DFT results

- cubic boron arsenide (space group F-43m): r2SCAN+rVV10 density 5.23 g/cm³, energy above competing phases 7 meV/atom, cohesive energy 4.80 eV/atom; vs measured: density 5.22 g/cm³ (zincblende, 300 K)
- ordered MgSe0.5S0.5 (space group P-4m2): AMSET without the carriers' screening of phonons (r2SCAN's bands fitted to HSE06's, with spin-orbit coupling) mobility of electrons at 900 K by AMSET 25 cm²/(V s), peak power factor with electrons at 900 K by AMSET 4.0 μW/(cm K²), Seebeck coefficient with 10¹⁹ electrons per cm³ at 900 K by AMSET -271 μV/K, peak figure of merit with electrons at 900 K for an assumed lattice 0.26, mobility of electrons at 900 K by AMSET along the second-best axis 24 cm²/(V s), rate at which polar phonons scatter electrons in the pure crystal at 900 K 237.2 per ps
- CuPd2Ca2 (space group Immm): r2SCAN, from the optical spectrum plasma energy of the free electrons 4.74 eV
- Cu2InBSe4 (space group I-4): r²SCAN density 5.74 g/cm³, energy above competing phases 51 meV/atom, cohesive energy 3.66 eV/atom
- MgGeP2 (space group I-42d), (103) surface: r²SCAN surface energy 0.89 J/m²
- Zr5Sb3O (space group P63/mcm), (10-11) surface: GGA-PBEsol surface energy 1.25 J/m²
- ZnScY (space group P4/nmm): r2SCAN+rVV10 shear modulus 39 GPa, Young's modulus 97 GPa
- calcium indate (space group Fd-3m): perturbation theory (r2SCAN) electronic permittivity, as AMSET was given it 3.7